Relaxed structures from a DFT study of these cases:
- Mo(CO)6 adsorbed on bare tetragonal W2N(001), of the β-Mo2N type
- the reaction Mo(CO)6 → Mo(CO)5* + CO* on bare tetragonal W2N(001), of the β-Mo2N type
- the reaction Mo(CO)6 → MoC5O5* + CO* on bare tetragonal W2N(001), of the β-Mo2N type

They can include metastable forms and reference structures, such as a clean host or a free molecule. Learned potentials proposed many of the starting structures, and made any amorphous part.

A slab (C6MoN32O6W64), relaxed in r2SCAN+rVV10 with the first 48 atoms held:
109
Lattice="12.1025 0 0 0 12.1025 0 0 0 27.5" pbc="T T F"
W 3.026 0 6
W 9.077 0 6
W 0 3.026 6
W 6.051 3.026 6
W 3.026 6.051 6
W 9.077 6.051 6
W 0 9.077 6
W 6.051 9.077 6
N 4.538 1.513 6.143
N 10.59 1.513 6.143
N 1.513 4.538 6.143
N 7.564 4.538 6.143
N 4.538 7.564 6.143
N 10.59 7.564 6.143
N 1.513 10.59 6.143
N 7.564 10.59 6.143
W 0 0 6.286
W 6.051 0 6.286
W 3.026 3.026 6.286
W 9.077 3.026 6.286
W 0 6.051 6.286
W 6.051 6.051 6.286
W 3.026 9.077 6.286
W 9.077 9.077 6.286
W 1.513 1.513 7.96
W 7.564 1.513 7.96
W 4.538 4.538 7.96
W 10.59 4.538 7.96
W 1.513 7.564 7.96
W 7.564 7.564 7.96
W 4.538 10.59 7.96
W 10.59 10.59 7.96
N 3.026 0 8.103
N 9.077 0 8.103
N 0 3.026 8.103
N 6.051 3.026 8.103
N 3.026 6.051 8.103
N 9.077 6.051 8.103
N 0 9.077 8.103
N 6.051 9.077 8.103
W 4.538 1.513 8.246
W 10.59 1.513 8.246
W 1.513 4.538 8.246
W 7.564 4.538 8.246
W 4.538 7.564 8.246
W 10.59 7.564 8.246
W 1.513 10.59 8.246
W 7.564 10.59 8.246
W 3.032 9.071 9.912
W 12.066 0.037 10.138
N 1.489 1.519 10.059
N 7.561 1.504 10.078
W 3.006 3.001 10.063
W 9.082 3.02 10.105
N 4.535 4.526 10.089
N 10.598 4.542 10.078
N 1.504 7.596 10.087
N 7.576 7.567 10.089
W 9.101 9.097 10.063
N 4.506 10.599 10.087
N 10.584 10.614 10.059
W 6.086 6.017 10.182
W 0.025 6.053 10.181
W 6.05 12.078 10.181
W 3.04 0.039 10.334
W 9.104 0.039 10.342
W 6.049 3.029 10.347
W 12.063 2.998 10.342
W 2.922 5.965 10.265
W 9.074 6.053 10.346
W 12.064 9.062 10.333
W 6.137 9.18 10.265
W 1.532 10.571 11.921
W 4.495 1.503 11.976
W 10.552 1.551 11.993
W 1.637 4.518 12.008
W 7.591 4.511 11.996
W 10.6 7.607 11.975
N 2.972 9.129 11.959
W 7.585 10.466 12.008
W 1.469 1.446 12.063
W 7.533 1.517 12.081
W 10.586 4.57 12.081
W 4.536 4.711 12.11
W 1.512 7.343 12.146
W 4.456 7.647 12.086
W 7.392 7.568 12.109
W 4.759 10.59 12.146
W 10.656 10.634 12.063
N 3.049 2.966 12.209
N 9.137 9.053 12.209
N 6.119 0.049 12.423
N 12.065 0.038 12.378
N 9.076 3.027 12.359
N 6.089 6.014 12.415
N 12.054 5.983 12.424
C 3.051 6.623 13.374
C 5.48 9.052 13.373
O 3.147 5.242 13.583
O 6.861 8.955 13.583
O 1.654 10.447 14.143
C 2.477 9.626 14.442
Mo 3.831 8.273 14.841
C 5.267 6.83 15.357
O 6.032 6.058 15.701
C 2.591 7.423 16.177
C 4.683 9.515 16.175
O 1.883 6.917 16.924
O 5.189 10.224 16.92

A slab (C6MoN32O6W64), relaxed in r2SCAN+rVV10 with the first 48 atoms held:
109
Lattice="12.1025 0 0 0 12.1025 0 0 0 27.5" pbc="T T F"
W 3.026 0 6
W 9.077 0 6
W 0 3.026 6
W 6.051 3.026 6
W 3.026 6.051 6
W 9.077 6.051 6
W 0 9.077 6
W 6.051 9.077 6
N 4.538 1.513 6.143
N 10.59 1.513 6.143
N 1.513 4.538 6.143
N 7.564 4.538 6.143
N 4.538 7.564 6.143
N 10.59 7.564 6.143
N 1.513 10.59 6.143
N 7.564 10.59 6.143
W 0 0 6.286
W 6.051 0 6.286
W 3.026 3.026 6.286
W 9.077 3.026 6.286
W 0 6.051 6.286
W 6.051 6.051 6.286
W 3.026 9.077 6.286
W 9.077 9.077 6.286
W 1.513 1.513 7.96
W 7.564 1.513 7.96
W 4.538 4.538 7.96
W 10.59 4.538 7.96
W 1.513 7.564 7.96
W 7.564 7.564 7.96
W 4.538 10.59 7.96
W 10.59 10.59 7.96
N 3.026 0 8.103
N 9.077 0 8.103
N 0 3.026 8.103
N 6.051 3.026 8.103
N 3.026 6.051 8.103
N 9.077 6.051 8.103
N 0 9.077 8.103
N 6.051 9.077 8.103
W 4.538 1.513 8.246
W 10.59 1.513 8.246
W 1.513 4.538 8.246
W 7.564 4.538 8.246
W 4.538 7.564 8.246
W 10.59 7.564 8.246
W 1.513 10.59 8.246
W 7.564 10.59 8.246
W 3.017 9.066 9.949
W 9.055 9.085 9.857
W 9.077 3.016 10.021
N 1.51 1.512 10.077
N 7.546 1.526 10.095
W 3.035 3.03 10.106
N 4.548 4.536 10.088
N 10.601 4.517 10.087
N 1.532 7.551 10.078
N 7.559 7.586 10.107
N 4.494 10.594 10.073
N 10.571 10.571 10.101
W 0.017 0.015 10.168
W 6.005 0.046 10.177
W 0.069 5.983 10.165
W 6.048 6.052 10.202
W 0.099 9.197 10.248
W 9.173 0.091 10.257
W 8.958 5.917 10.251
W 2.999 6.027 10.349
W 5.927 8.98 10.262
W 3.071 0.051 10.36
W 0.019 3.049 10.356
W 6.031 2.987 10.375
W 10.575 7.567 11.942
N 9.066 9.054 11.882
W 4.514 1.531 12.022
W 10.486 1.475 11.981
W 1.54 4.507 12.007
W 7.675 4.587 12
W 4.54 7.688 11.998
W 1.499 10.494 11.966
W 7.622 1.289 12.126
W 1.531 1.539 12.077
W 4.527 4.547 12.089
W 10.55 4.76 12.119
W 1.306 7.585 12.093
N 3 9.08 12.05
W 4.725 10.586 12.105
W 7.663 10.573 12.072
N 9.075 3.023 12.153
W 7.54 7.422 12.181
W 10.716 10.726 12.155
N 0.094 0.096 12.414
N 6.002 0.072 12.443
N 3.036 3.03 12.406
N 0.06 5.984 12.414
N 5.979 5.962 12.446
C 6.268 9.049 12.764
C 11.509 9.068 13.302
C 9.077 11.418 13.325
C 9.134 6.788 13.358
O 9.261 5.436 13.648
O 0.715 8.952 13.626
O 5.209 9.132 13.631
O 8.996 0.649 13.655
Mo 9.512 8.977 14.054
C 7.996 9.26 15.401
C 10.514 8.76 15.74
O 7.207 9.411 16.214
O 11.158 8.624 16.684

A slab (C6MoN32O6W64), relaxed in r2SCAN+rVV10 with the first 48 atoms held:
109
Lattice="12.1025 0 0 0 12.1025 0 0 0 27.5" pbc="T T F"
W 3.026 0 6
W 9.077 0 6
W 0 3.026 6
W 6.051 3.026 6
W 3.026 6.051 6
W 9.077 6.051 6
W 0 9.077 6
W 6.051 9.077 6
N 4.538 1.513 6.143
N 10.59 1.513 6.143
N 1.513 4.538 6.143
N 7.564 4.538 6.143
N 4.538 7.564 6.143
N 10.59 7.564 6.143
N 1.513 10.59 6.143
N 7.564 10.59 6.143
W 0 0 6.286
W 6.051 0 6.286
W 3.026 3.026 6.286
W 9.077 3.026 6.286
W 0 6.051 6.286
W 6.051 6.051 6.286
W 3.026 9.077 6.286
W 9.077 9.077 6.286
W 1.513 1.513 7.96
W 7.564 1.513 7.96
W 4.538 4.538 7.96
W 10.59 4.538 7.96
W 1.513 7.564 7.96
W 7.564 7.564 7.96
W 4.538 10.59 7.96
W 10.59 10.59 7.96
N 3.026 0 8.103
N 9.077 0 8.103
N 0 3.026 8.103
N 6.051 3.026 8.103
N 3.026 6.051 8.103
N 9.077 6.051 8.103
N 0 9.077 8.103
N 6.051 9.077 8.103
W 4.538 1.513 8.246
W 10.59 1.513 8.246
W 1.513 4.538 8.246
W 7.564 4.538 8.246
W 4.538 7.564 8.246
W 10.59 7.564 8.246
W 1.513 10.59 8.246
W 7.564 10.59 8.246
W 3.027 3.033 9.925
W 0 0.005 9.976
N 10.596 4.571 10.049
W 0.008 6.069 9.98
N 7.566 1.52 10.078
N 4.528 4.519 10.056
N 1.511 7.537 10.07
N 7.568 7.558 10.092
W 9.073 9.096 10.137
N 4.533 10.57 10.07
N 10.604 10.607 10.061
W 6.047 12.1 10.127
N 1.52 1.527 10.176
W 9.079 3.054 10.156
W 6.032 6.03 10.166
W 3.015 9.051 10.157
W 12.068 3.017 10.338
W 3.086 6.104 10.346
W 6.052 9.072 10.336
W 12.101 9.077 10.316
W 3.012 12.087 10.334
W 9.055 12.076 10.325
W 6.07 3.051 10.354
W 9.047 6.006 10.355
W 10.619 7.582 11.922
W 1.487 10.582 11.946
W 10.63 1.441 11.986
W 4.501 1.479 11.96
N 3.082 3.129 11.966
W 7.548 4.543 11.989
W 4.557 7.579 11.985
W 7.552 10.605 11.962
W 7.579 1.487 12.07
W 10.578 4.38 12.114
W 1.396 4.487 12.106
W 4.604 4.664 12.119
N 12.076 6.164 12.061
W 7.589 7.576 12.088
W 1.606 7.683 12.076
W 10.521 10.445 12.065
W 4.572 10.598 12.062
N 12.086 12.01 12.057
W 1.559 1.497 12.345
N 6.077 12.096 12.338
N 9.017 2.995 12.372
N 6.115 6.123 12.411
N 3.105 9.131 12.402
N 9.017 9.052 12.4
C 2.903 1.427 13.811
C 0.127 4.263 13.807
O 11.039 1.451 14.047
C 0.148 1.764 13.973
O 4.133 1.336 14.053
O 11.06 4.624 14.126
O 4.307 4.512 14.249
C 3.266 4.056 14.651
Mo 1.588 3.109 14.832
C 1.861 1.728 16.307
C 0.917 4.287 16.319
O 1.956 0.956 17.146
O 0.548 4.971 17.161

A slab (C6MoN32O6W64), relaxed in r2SCAN+rVV10 with the first 48 atoms held:
109
Lattice="12.1025 0 0 0 12.1025 0 0 0 27.5" pbc="T T F"
W 3.026 0 6
W 9.077 0 6
W 0 3.026 6
W 6.051 3.026 6
W 3.026 6.051 6
W 9.077 6.051 6
W 0 9.077 6
W 6.051 9.077 6
N 4.538 1.513 6.143
N 10.59 1.513 6.143
N 1.513 4.538 6.143
N 7.564 4.538 6.143
N 4.538 7.564 6.143
N 10.59 7.564 6.143
N 1.513 10.59 6.143
N 7.564 10.59 6.143
W 0 0 6.286
W 6.051 0 6.286
W 3.026 3.026 6.286
W 9.077 3.026 6.286
W 0 6.051 6.286
W 6.051 6.051 6.286
W 3.026 9.077 6.286
W 9.077 9.077 6.286
W 1.513 1.513 7.96
W 7.564 1.513 7.96
W 4.538 4.538 7.96
W 10.59 4.538 7.96
W 1.513 7.564 7.96
W 7.564 7.564 7.96
W 4.538 10.59 7.96
W 10.59 10.59 7.96
N 3.026 0 8.103
N 9.077 0 8.103
N 0 3.026 8.103
N 6.051 3.026 8.103
N 3.026 6.051 8.103
N 9.077 6.051 8.103
N 0 9.077 8.103
N 6.051 9.077 8.103
W 4.538 1.513 8.246
W 10.59 1.513 8.246
W 1.513 4.538 8.246
W 7.564 4.538 8.246
W 4.538 7.564 8.246
W 10.59 7.564 8.246
W 1.513 10.59 8.246
W 7.564 10.59 8.246
W 3.022 2.995 9.898
W 3 9.074 9.932
N 1.499 1.537 10.095
N 7.571 1.485 10.079
W 9.079 3.023 10.11
N 4.521 4.498 10.115
N 10.584 4.571 10.065
N 1.503 7.589 10.081
N 7.555 7.555 10.083
W 9.088 9.075 10.113
N 4.512 10.562 10.092
N 10.596 10.595 10.084
W 0.004 0.008 10.184
W 6.075 6.049 10.169
W 12.077 6.109 10.155
W 6.074 12.073 10.182
W 11.978 2.95 10.302
W 6.129 3.109 10.261
W 3.049 6.066 10.261
W 9.112 6.096 10.347
W 6.095 9.133 10.342
W 2.918 11.996 10.263
W 9.078 0.012 10.357
W 12.078 9.057 10.35
W 1.588 4.528 11.946
W 4.429 7.576 11.932
W 10.603 1.542 12.001
N 2.93 2.962 11.967
W 7.553 4.449 11.993
W 10.572 7.589 12.002
N 3.009 9.047 12.017
W 1.611 10.539 11.983
W 7.564 10.569 12.007
W 1.488 1.296 12.129
W 4.497 1.582 12.096
W 7.438 1.629 12.105
W 10.633 4.521 12.062
W 4.68 4.744 12.146
W 1.473 7.346 12.099
W 7.564 7.619 12.083
W 10.584 10.564 12.086
W 4.633 10.768 12.119
N 9.118 3.01 12.306
N 6.174 0.016 12.447
N 12.004 6.015 12.418
N 6.157 6.168 12.42
N 9.083 9.081 12.392
N 12.002 12.021 12.438
C 3.052 0.157 12.905
C 5.427 3.083 13.248
C 3.022 5.502 13.265
O 6.735 3.002 13.629
O 2.883 6.806 13.604
O 3.22 11.211 13.704
Mo 3.173 3.432 14.163
C 1.291 3.471 14.794
O 0.218 3.541 15.224
C 3.624 1.818 15.289
C 3.681 4.478 15.768
O 3.89 0.964 16.006
O 3.98 5.137 16.658

A slab (C6MoN32O6W64), relaxed in r2SCAN+rVV10 with the first 48 atoms held:
109
Lattice="12.1025 0 0 0 12.1025 0 0 0 27.5" pbc="T T F"
W 3.026 0 6
W 9.077 0 6
W 0 3.026 6
W 6.051 3.026 6
W 3.026 6.051 6
W 9.077 6.051 6
W 0 9.077 6
W 6.051 9.077 6
N 4.538 1.513 6.143
N 10.59 1.513 6.143
N 1.513 4.538 6.143
N 7.564 4.538 6.143
N 4.538 7.564 6.143
N 10.59 7.564 6.143
N 1.513 10.59 6.143
N 7.564 10.59 6.143
W 0 0 6.286
W 6.051 0 6.286
W 3.026 3.026 6.286
W 9.077 3.026 6.286
W 0 6.051 6.286
W 6.051 6.051 6.286
W 3.026 9.077 6.286
W 9.077 9.077 6.286
W 1.513 1.513 7.96
W 7.564 1.513 7.96
W 4.538 4.538 7.96
W 10.59 4.538 7.96
W 1.513 7.564 7.96
W 7.564 7.564 7.96
W 4.538 10.59 7.96
W 10.59 10.59 7.96
N 3.026 0 8.103
N 9.077 0 8.103
N 0 3.026 8.103
N 6.051 3.026 8.103
N 3.026 6.051 8.103
N 9.077 6.051 8.103
N 0 9.077 8.103
N 6.051 9.077 8.103
W 4.538 1.513 8.246
W 10.59 1.513 8.246
W 1.513 4.538 8.246
W 7.564 4.538 8.246
W 4.538 7.564 8.246
W 10.59 7.564 8.246
W 1.513 10.59 8.246
W 7.564 10.59 8.246
W 0.014 0.014 9.823
W 12.096 6.021 10.046
W 6.021 12.097 10.046
N 1.498 1.498 10.105
N 7.533 1.518 10.081
W 3.048 3.048 10.073
N 4.539 4.539 10.056
N 10.578 4.519 10.076
W 6.046 6.046 10.123
N 1.518 7.533 10.081
N 7.572 7.572 10.09
N 4.52 10.578 10.076
N 10.616 10.617 10.105
W 9.048 3.045 10.176
W 3.045 9.048 10.176
W 9.079 9.079 10.183
W 3.092 0.126 10.329
W 6.081 3.04 10.347
W 0.126 3.092 10.329
W 9.049 6.017 10.346
W 3.041 6.081 10.347
W 6.016 9.048 10.346
W 12.074 9.035 10.271
W 9.036 12.075 10.27
N 0.018 0.017 11.835
W 10.619 1.391 11.997
W 4.553 1.505 11.979
W 1.505 4.554 11.978
W 7.567 4.558 12
W 4.558 7.567 12
W 10.715 7.566 11.966
W 1.392 10.618 11.996
W 7.566 10.716 11.966
W 7.762 1.509 12.105
W 10.619 4.447 12.077
W 4.605 4.605 12.065
W 7.571 7.571 12.089
W 1.509 7.761 12.105
W 4.447 10.619 12.077
N 6.037 0.049 12.189
W 1.604 1.606 12.24
N 0.049 6.037 12.189
W 10.46 10.46 12.165
N 3.124 3.125 12.252
N 9.094 3.089 12.408
N 6.084 6.084 12.392
N 8.992 8.992 12.432
N 3.089 9.095 12.408
C 12.084 9.643 13.275
C 9.643 12.082 13.277
O 8.325 0.071 13.609
O 0.072 8.326 13.61
C 0.959 0.965 14.141
O 1.807 1.811 14.421
Mo 11.596 11.6 14.502
C 10.34 10.335 15.456
C 10.836 0.888 15.722
C 0.891 10.851 15.723
O 9.658 9.646 16.066
O 10.382 1.678 16.416
O 1.686 10.406 16.417

A slab (C6MoN32O6W64), relaxed in r2SCAN+rVV10 with the first 48 atoms held:
109
Lattice="12.1025 0 0 0 12.1025 0 0 0 27.5" pbc="T T F"
W 3.026 0 6
W 9.077 0 6
W 0 3.026 6
W 6.051 3.026 6
W 3.026 6.051 6
W 9.077 6.051 6
W 0 9.077 6
W 6.051 9.077 6
N 4.538 1.513 6.143
N 10.59 1.513 6.143
N 1.513 4.538 6.143
N 7.564 4.538 6.143
N 4.538 7.564 6.143
N 10.59 7.564 6.143
N 1.513 10.59 6.143
N 7.564 10.59 6.143
W 0 0 6.286
W 6.051 0 6.286
W 3.026 3.026 6.286
W 9.077 3.026 6.286
W 0 6.051 6.286
W 6.051 6.051 6.286
W 3.026 9.077 6.286
W 9.077 9.077 6.286
W 1.513 1.513 7.96
W 7.564 1.513 7.96
W 4.538 4.538 7.96
W 10.59 4.538 7.96
W 1.513 7.564 7.96
W 7.564 7.564 7.96
W 4.538 10.59 7.96
W 10.59 10.59 7.96
N 3.026 0 8.103
N 9.077 0 8.103
N 0 3.026 8.103
N 6.051 3.026 8.103
N 3.026 6.051 8.103
N 9.077 6.051 8.103
N 0 9.077 8.103
N 6.051 9.077 8.103
W 4.538 1.513 8.246
W 10.59 1.513 8.246
W 1.513 4.538 8.246
W 7.564 4.538 8.246
W 4.538 7.564 8.246
W 10.59 7.564 8.246
W 1.513 10.59 8.246
W 7.564 10.59 8.246
W 0.004 12.099 9.92
N 7.576 1.537 10.049
N 10.566 4.526 10.05
W 6.086 0.031 10.094
N 1.485 1.511 10.098
W 9.035 3.067 10.089
N 4.537 4.53 10.077
W 12.072 6.017 10.095
W 6.049 6.053 10.1
N 1.504 7.546 10.085
N 7.573 7.565 10.077
N 4.556 10.598 10.085
N 10.592 10.617 10.098
W 3.022 3.014 10.181
W 3.08 9.023 10.166
W 9.088 9.081 10.181
W 3.136 0.13 10.261
W 0.037 3.083 10.333
W 6.06 3.051 10.341
W 3.014 6.045 10.341
W 9.051 6.043 10.341
W 11.972 8.966 10.261
W 6.057 9.088 10.341
W 9.02 12.067 10.333
N 12.063 0.04 12.022
W 4.544 1.405 12.012
W 1.474 4.534 11.99
W 7.496 4.607 11.972
W 4.551 7.551 11.985
W 10.696 7.559 12.012
W 1.496 10.605 11.991
W 7.569 10.629 11.99
W 7.635 1.502 12.052
W 10.577 1.526 12.053
W 4.526 4.541 12.079
W 10.601 4.468 12.052
W 7.56 7.578 12.079
W 1.51 7.71 12.104
W 4.39 10.589 12.104
W 1.705 1.511 12.154
N 8.953 3.15 12.236
W 10.59 10.398 12.154
N 0.021 6.011 12.253
N 6.091 12.081 12.25
N 3.088 3.082 12.429
N 6.021 6.082 12.372
N 3.065 9.035 12.412
N 9.02 9.015 12.429
C 0.09 9.637 13.259
C 2.466 12.01 13.258
O 0.186 8.331 13.637
O 3.772 11.912 13.637
C 10.223 1.886 14.017
Mo 0.332 11.771 14.217
O 9.872 2.238 15.06
C 0.674 1.372 15.211
C 10.731 11.433 15.213
C 1.312 10.789 15.62
O 0.885 2.309 15.845
O 9.794 11.225 15.848
O 1.931 10.17 16.362

A slab (C6MoN32O6W64, net moment 0.6 μB), relaxed in r2SCAN+rVV10 with the first 48 atoms held:
109
Lattice="12.1025 0 0 0 12.1025 0 0 0 27.5" pbc="T T F"
W 3.026 0 6
W 9.077 0 6
W 0 3.026 6
W 6.051 3.026 6
W 3.026 6.051 6
W 9.077 6.051 6
W 0 9.077 6
W 6.051 9.077 6
N 4.538 1.513 6.143
N 10.59 1.513 6.143
N 1.513 4.538 6.143
N 7.564 4.538 6.143
N 4.538 7.564 6.143
N 10.59 7.564 6.143
N 1.513 10.59 6.143
N 7.564 10.59 6.143
W 0 0 6.286
W 6.051 0 6.286
W 3.026 3.026 6.286
W 9.077 3.026 6.286
W 0 6.051 6.286
W 6.051 6.051 6.286
W 3.026 9.077 6.286
W 9.077 9.077 6.286
W 1.513 1.513 7.96
W 7.564 1.513 7.96
W 4.538 4.538 7.96
W 10.59 4.538 7.96
W 1.513 7.564 7.96
W 7.564 7.564 7.96
W 4.538 10.59 7.96
W 10.59 10.59 7.96
N 3.026 0 8.103
N 9.077 0 8.103
N 0 3.026 8.103
N 6.051 3.026 8.103
N 3.026 6.051 8.103
N 9.077 6.051 8.103
N 0 9.077 8.103
N 6.051 9.077 8.103
W 4.538 1.513 8.246
W 10.59 1.513 8.246
W 1.513 4.538 8.246
W 7.564 4.538 8.246
W 4.538 7.564 8.246
W 10.59 7.564 8.246
W 1.513 10.59 8.246
W 7.564 10.59 8.246
W 0.021 0.007 9.997
W 6.089 0.002 10.031
N 7.57 1.506 10.027
W 9.054 3.036 10.023
W 3.002 3.059 9.964
N 1.523 1.511 10.073
N 4.516 4.533 10.055
N 10.565 4.528 10.058
W 6.037 6.056 10.138
N 1.503 7.564 10.096
N 7.563 7.568 10.093
N 4.566 10.593 10.059
N 10.611 10.607 10.068
W 12.091 6.015 10.171
W 3.039 9.093 10.169
W 9.099 9.079 10.154
W 0.039 3.06 10.32
W 6.128 3.094 10.295
W 3.031 6.074 10.341
W 2.961 12.02 10.329
W 9.017 12.015 10.311
W 9.103 6.044 10.356
W 6.005 9.059 10.366
W 12.072 9.071 10.356
W 7.543 10.564 11.949
W 4.505 1.419 12.026
W 7.59 1.52 12.024
W 10.595 1.557 12.024
N 3.191 3.091 12.03
W 1.549 4.5 12.036
W 7.55 4.531 11.952
W 4.521 7.539 11.986
W 10.607 7.523 11.981
W 1.412 10.606 11.997
N 9.001 3.104 12.134
W 10.717 4.488 12.142
W 4.667 4.613 12.058
W 7.55 7.546 12.085
W 1.501 7.586 12.09
W 10.411 10.467 12.126
W 4.333 10.601 12.129
N 6.159 12.025 12.132
W 1.558 1.63 12.202
N 12.054 12.057 12.161
N 0.029 6.073 12.39
N 6.082 6.111 12.413
N 2.981 9.031 12.397
N 9.018 8.959 12.388
C 4.204 0.311 13.601
C 10.923 2.594 13.772
C 1.453 2.773 13.79
O 10.72 3.772 14.155
O 1.644 3.925 14.198
O 4.273 11.355 14.214
O 10.231 10.614 14.349
Mo 0.056 0.871 14.401
C 10.906 11.561 14.651
C 1.425 11.853 15.388
C 11.92 1.841 16.12
O 2.105 11.254 16.092
O 11.775 2.434 17.088

A slab (C6MoN32O6W64), relaxed in r2SCAN+rVV10 with the first 48 atoms held:
109
Lattice="12.1025 0 0 0 12.1025 0 0 0 27.5" pbc="T T F"
W 3.026 0 6
W 9.077 0 6
W 0 3.026 6
W 6.051 3.026 6
W 3.026 6.051 6
W 9.077 6.051 6
W 0 9.077 6
W 6.051 9.077 6
N 4.538 1.513 6.143
N 10.59 1.513 6.143
N 1.513 4.538 6.143
N 7.564 4.538 6.143
N 4.538 7.564 6.143
N 10.59 7.564 6.143
N 1.513 10.59 6.143
N 7.564 10.59 6.143
W 0 0 6.286
W 6.051 0 6.286
W 3.026 3.026 6.286
W 9.077 3.026 6.286
W 0 6.051 6.286
W 6.051 6.051 6.286
W 3.026 9.077 6.286
W 9.077 9.077 6.286
W 1.513 1.513 7.96
W 7.564 1.513 7.96
W 4.538 4.538 7.96
W 10.59 4.538 7.96
W 1.513 7.564 7.96
W 7.564 7.564 7.96
W 4.538 10.59 7.96
W 10.59 10.59 7.96
N 3.026 0 8.103
N 9.077 0 8.103
N 0 3.026 8.103
N 6.051 3.026 8.103
N 3.026 6.051 8.103
N 9.077 6.051 8.103
N 0 9.077 8.103
N 6.051 9.077 8.103
W 4.538 1.513 8.246
W 10.59 1.513 8.246
W 1.513 4.538 8.246
W 7.564 4.538 8.246
W 4.538 7.564 8.246
W 10.59 7.564 8.246
W 1.513 10.59 8.246
W 7.564 10.59 8.246
W 6.024 6.063 9.949
W 9.083 9.04 9.924
W 6.021 0.012 10
N 1.521 1.515 10.094
N 7.542 1.499 10.101
W 3.018 3.042 10.138
N 10.585 4.521 10.083
N 4.535 4.566 10.056
W 0.011 6.033 10.136
N 1.516 7.553 10.072
N 4.527 10.601 10.056
N 10.586 10.566 10.08
W 0.023 0.003 10.156
W 9.1 3.025 10.16
N 7.557 7.558 10.173
W 3.04 9.089 10.17
W 9.238 0.146 10.258
W 5.996 2.979 10.301
W 2.975 5.996 10.339
W 9.1 6.109 10.349
W 5.923 8.954 10.28
W 0.02 9.057 10.335
W 0.04 3.067 10.358
W 3.027 12.055 10.357
W 7.51 4.503 11.904
W 4.609 1.471 11.957
W 10.564 1.497 12.001
W 1.511 4.518 11.998
N 6.025 5.914 12.013
W 4.511 7.451 12.006
W 10.565 7.601 11.973
N 9.107 9.044 11.997
W 1.52 10.562 11.988
W 7.564 10.669 11.97
N 6.047 0.062 12.133
W 1.556 1.493 12.095
W 7.801 1.718 12.113
W 4.473 4.346 12.065
W 10.612 4.67 12.076
W 1.484 7.553 12.066
W 4.58 10.402 12.13
W 10.639 10.786 12.114
N 0.09 0.047 12.417
N 2.976 2.964 12.419
N 9.215 3.207 12.391
N 0.055 6.071 12.402
W 7.334 7.793 12.37
N 2.984 9.029 12.376
C 9.038 11.633 13.181
C 6.566 9.694 13.418
O 9.038 0.825 13.605
C 6.054 7.453 13.801
O 5.444 9.985 13.998
Mo 9.046 9.484 14.123
O 4.974 7.275 14.29
C 10.956 9.505 14.622
C 8.99 7.699 15.023
O 12.051 9.477 15.017
O 9.023 6.702 15.601
C 8.56 10.36 15.862
O 8.25 10.914 16.814
